Calculated properties

When the hexagonal La5Ge3N (11-22) surface [P63/mcm] is calculated with DFT (r2SCAN), the work function φ is 2.76 eV.
When the orthorhombic NbNiIr (011) surface [Pnma] (non-spin-polarized) is calculated with DFT (r2SCAN), the work function φ is 4.76 eV.
We ran DFT-PBEsol on the tetragonal Ac2InGe2 (210) surface [P4/mbm] and found that its work function φ is 3.57 eV.
We ran DFT (r2SCAN) on the hexagonal MoSi2 (10-12) surface [P6222] and found that its work function φ is 4.76 eV. Experiment gives MoSi2 (I4/mmm) a work function of 4.73 eV.
When the (101) surface of Pd5GeSb [P4/mmm] is calculated with r2SCAN+rVV10, the work function φ is 4.57 eV.
When the orthorhombic WTc2H (012) surface [Immm] is calculated with r2SCAN+rVV10, the work function φ is 4.61 eV.
We ran DFT (r2SCAN) on the tetragonal BaCo2Ge2 (001) surface [I4/mmm] and found that its work function φ is 1.32 eV.
When the monoclinic Ta2W3Si10 (20-3) surface [C2/m] is calculated with DFT (r2SCAN), the work function φ is 4.35 eV.
When the hexagonal YBeSi (10-12) surface [P63/mmc] is calculated with DFT-PBEsol, the work function φ is 3.42 eV.
When the (01-13) surface of Ti4Be2C5 [P-3m1] is calculated with DFT (r2SCAN), the work function φ is 4.40 eV.
When the tetragonal Na4ScAs (112) surface [I4/mmm] is calculated with DFT (r2SCAN), the work function φ is 2.88 eV.
We ran DFT (r2SCAN) on the tetragonal FeNi2 (101) surface [I4/mmm] and found that its work function φ is 4.41 eV.